Simulation summary

Within DFT (r2SCAN), AuInGeSe3 [Cmcm, orthorhombic] is found to have a density of states effective mass for electrons of 0.32 m_0, a Nc at 300 K of 4.5e+18 cm⁻³, a CB1–CB2 separation of 0.29 eV, an effective mass of a hole (m*h) of 0.54 m_0, a valence band DOS mass of 0.94 m_0 and an effective density of states in the valence band at 300 K of 2.3e+19 cm⁻³.
Within r2SCAN+U, CrO(PO4) [Cc, monoclinic] is found to have a density of states effective mass for electrons of 18 m_0, a Nc at 300 K of 1.9e+21 cm⁻³, an E(next same-spin CB) − E(lowest CB) of 0.00 eV, an effective mass of a hole (m*h) of 4.5 m_0, a valence band DOS mass of 4.3 m_0 and an effective density of states in the valence band at 300 K of 2.2e+20 cm⁻³.
Sr3MgRe2N6 (strontium magnesium rhenium nitride) [P-3m1, trigonal] was studied in DFT (r2SCAN), where its density of states effective mass for electrons equals 1.5 m_0, its Nc at 300 K equals 4.6e+19 cm⁻³, its CB1–CB2 separation equals 0.00 eV, its effective mass of a hole (m*h) equals 1.4 m_0, its valence band DOS mass equals 1.7 m_0 and its effective density of states in the valence band at 300 K equals 5.4e+19 cm⁻³.
Pb2Eu2O7 pyrochlore was studied in DFT (r2SCAN), where its density of states effective mass for electrons equals 3.4 m_0, its Nc at 300 K equals 1.5e+20 cm⁻³, its E(next same-spin CB) − E(lowest CB) equals 0.07 eV, its energy offset to the CBM of the other spin channel equals 1.00 eV, its effective mass of a hole (m*h) equals 10 m_0 and its valence band DOS mass equals 9.4 m_0.
Within DFT (r2SCAN), Cu3OF5 [Pc, monoclinic] is found to have a density of states effective mass for electrons of 5.0 m_0, a Nc at 300 K of 2.8e+20 cm⁻³, an E(next same-spin CB) − E(lowest CB) of 0.11 eV, an effective mass of a hole (m*h) of 11 m_0, a valence band DOS mass of 13 m_0 and an effective density of states in the valence band at 300 K of 1.2e+21 cm⁻³.
Within r2SCAN+U, Sc2Cr2O7 (scandium chromium oxide) [C2/m, monoclinic] is found to have a density of states effective mass for electrons of 8.2 m_0, a Nc at 300 K of 5.9e+20 cm⁻³, an E(next same-spin CB) − E(lowest CB) of 0.02 eV, an effective mass of a hole (m*h) of 10 m_0, a valence band DOS mass of 14 m_0 and an effective density of states in the valence band at 300 K of 1.3e+21 cm⁻³.
LiAgCo2F8 (lithium silver cobalt fluoride) [Cmmm, orthorhombic] was studied in r2SCAN+U, where its density of states effective mass for electrons equals 5.2 m_0, its Nc at 300 K equals 3e+20 cm⁻³, its E(next same-spin CB) − E(lowest CB) equals 0.08 eV, its effective mass of a hole (m*h) equals 0.54 m_0, its valence band DOS mass equals 2.3 m_0 and its effective density of states in the valence band at 300 K equals 8.9e+19 cm⁻³.
Ba2B6O9(OH)4 [P2_1, monoclinic] was studied in DFT (r2SCAN), where its density of states effective mass for electrons equals 0.61 m_0, its Nc at 300 K equals 1.2e+19 cm⁻³, its CB1–CB2 separation equals 0.47 eV, its effective mass of a hole (m*h) equals 24 m_0, its valence band DOS mass equals 14 m_0 and its effective density of states in the valence band at 300 K equals 1.4e+21 cm⁻³.